With SevenNet-0 (machine-learned potential), we obtain for CaBeNH in P3m1, no. 156 a second-order elastic constant C44 of 42.75 GPa, a Poisson's ratio (Voigt–Reuss–Hill average) of 0.301, a vL (polycrystal) of 7.006 km s⁻¹, a vt (polycrystal) of 3.736 km s⁻¹ and a Debye temperature derived from elastic moduli of 571.6 K. With PET-OMat-S (machine-learned potential), we obtain for MgFePd6 in Cmmm a volume per atom of 15.1 Å³ per atom. With SevenNet-l3i5 (machine-learned potential), we obtain for Cs2SrS2O8 in R-3m, no. 166 (remark: without LO-TO splitting) a top zone-centre optical mode of 1100 cm⁻¹. With PET-OMat-S (machine-learned potential), we obtain for HgInPS in R3m, no. 160 a formation enthalpy of -0.22 eV atom⁻¹. With r²SCAN, we obtain for FePt2Ge in Fm-3m, no. 225 a formation enthalpy of -0.15 eV atom⁻¹. Calculations on NbWCN in P3m1, no. 156 with GGA-PBEsol yield a volume per atom of 10.6 Å³ per atom. Calculations on NbCoSe2 in P-4m2, no. 115 (+1.2% biaxial strain in the (001) plane) with vdW-DF-cx yield a volume per atom of 20.6 Å³ per atom. Calculations on TiSn2PtSe8 in P2/m with vdW-DF2 (remark: without LO-TO splitting) yield a top zone-centre optical mode of 200 cm⁻¹. With r²SCAN, we obtain for Ba3MgFe2O9 in P-3m1, no. 164 an effective mass of electrons of 0.62 m_e. With GGA-PBEsol, we obtain for CaLaSe2 in P4/mmm, no. 123 a Debye temperature derived from elastic moduli of 291.4 K. Calculations on AuPbSeF in P4/nmm, no. 129 with HSE yield a calculated band gap of 1.20 eV. Calculations on MnPd2Pt9 in P4/mmm, no. 123 (on the lattice of MnCo2Pt9) with HSE03 yield a DOS near EF (about ±0.4 eV) of 0.718 states/eV per atom, a spin polarization ratio near the Fermi energy of -21.92 % and a largest local magnetic moment (spin contribution) of 4.323 μB.